Simulation summary

r2SCAN+rVV10 run on wurtzite-type AlN with magnesium substituted on 16.7% and zirconium on 16.7% of the cation sites, (0001) film, ε_xx = ε_yy = -1%, single SQS cell (Al32Mg8Zr8N48) (remark: this method missed its lab check) finished: in-plane optical dielectric constant (perpendicular to c) = 4.93, electronic dielectric constant along [0001] = 5.14
r2SCAN+rVV10 run on Y-doped wurtzite Al0.75Sc0.25N with Y on 12.5% of cation sites, zero external stress, random alloy modelled by one Al30Sc12Y6N48 SQS (remark: this method missed its lab check) finished: in-plane optical dielectric constant (perpendicular to c) = 5.13, electronic dielectric constant along [0001] = 5.35